Computed values

## Rb2BaNb2O7 (C2/m)
r2SCAN results
D_calc: 5.41 g cm⁻³
ΔE vs. competing phases: -31 meV/atom
E_coh: 5.86 eV atom⁻¹

## Zn2AlO2N (Cmc21), Cu on Al's site
r2SCAN, against HSE06's band edges results
EC − ED: 2.24 eV
acceptor level above the VBM: 2.15 eV
deepest defect transition level, from the nearer of the VBM and CBM: 1.16 eV

## InGeTe2 (R-3m)
r2SCAN results
modulus of rigidity: 22 GPa
elastic modulus (E): 57 GPa

## (001)-oriented WCr2 surface (I4/mmm, tetragonal), spin polarization neglected
r2SCAN results
work function Φ: 3.75 eV

## Mn3Ge5 (P-4n2, tetragonal)
r2SCAN results
E_form of the lowest-energy stoichiometric antisite pair: 1.68 eV

## Ni4Nb2O9 (Pbcn)
PBEsol results
net magnetic moment μ: 0.00 Bohr magnetons per atom

## dinickel nitride (P4/mmm, tetragonal), Be at an interstitial site
r2SCAN results
binding energy for single-Be insertion: -0.85 eV
volume change on inserting one Be atom: 5.6 Å3
change in total magnetic moment of the cell on adding one Be atom: 0.00 μB

## Cs2ThTe3 (C2/m, monoclinic)
r2SCAN+rVV10 results
elongation of the equilibrium morphology: 1
Wulff shape flatness: 1.054
percentage area of the main crystallographic form in the equilibrium habit: 41 %
weighted surface energy γ̄ (Wulff shape): 0.34 J m⁻²
5 nm particle formation energy: -1.339 eV atom⁻¹
degree of sphericity of the equilibrium crystal habit: 0.90

## Ag4Hg3Sn2Se9 (P1), (010) surface
r2SCAN+rVV10 results
remark: perhaps lowered by a distortion
surface energy σ: 0.37 J m⁻²

## BaY2S4 (Pnma, orthorhombic)
r2SCAN results
remark: no self-trapped carrier was found
STH binding energy: 0.00 eV

## NaMnCrF6 (P321, trigonal)
r2SCAN+U results
remark: the magnetic order is undecided
net magnetic moment μ: 0.67 Bohr magnetons per atom
experiment: NaMnCrF6 (phase not stated): saturation moment per atom = 0.67 μB (4.2 K)

## K2SrZn2O4 (C2/m, monoclinic)
r2SCAN results
average volume per atom: 16.9 Å^3/atom

## Mg2ZnO3 (P-3m1, trigonal)
r2SCAN results
position of the hole polaron level relative to the valence band edge: 1.48 eV
STH binding energy: 0.508 eV

## Pt2B (Pnnm, orthorhombic)
r2SCAN results
weighted surface energy γ̄ (Wulff shape): 1.623 J m⁻²
percentage area of the main crystallographic form in the equilibrium habit: 30 %
Wulff shape flatness: 1.03
elongation of the equilibrium morphology: 1.01
degree of sphericity of the equilibrium crystal habit: 0.95
5 nm particle formation energy: -0.118 eV atom⁻¹

## Na3LiHf2S6 (C2/m, monoclinic)
HSE06 results
average volume per atom: 20.2 Å^3/atom

## GaGe2Bi (I-42d)
r2SCAN+rVV10 results
average volume per atom: 27.1 Å^3/atom

## Tb2Mo2C3 (C2/m)
r2SCAN results
remark: 4f moments left out
net magnetic moment μ: 0.00 Bohr magnetons per atom

## Sr7GaTi6Ir2O24 (P1, triclinic)
r2SCAN results
net magnetic moment μ: 0.00 Bohr magnetons per atom

## TiAuGa2 (P4/mmm), (212) surface
r2SCAN results
surface energy σ: 1.35 J m⁻²

## Fe6GaAl5 (Cmmm)
r2SCAN results
D_calc: 5.84 g cm⁻³
ΔE vs. competing phases: -4 meV/atom
E_coh: 4.30 eV atom⁻¹
density of states at the Fermi energy: 0.22 per eV per atom

## W2FeB2 (Immm, orthorhombic)
r2SCAN results
enthalpy of formation: -0.36 eV atom⁻¹

## Nd5Ni2Sb (I4/mcm), (112) surface, no spin
r2SCAN results
work function Φ: 2.67 eV

## RbNdTe2 (R-3m, rhombohedral)
r2SCAN+rVV10 results
D_calc: 5.18 g cm⁻³
ΔE vs. competing phases: -133 meV/atom

## LuTa3O9 (P2_1/m, monoclinic)
HSE06 results
calculated lowest direct bandgap: 5.11 eV
calculated band gap with SOC: 4.93 eV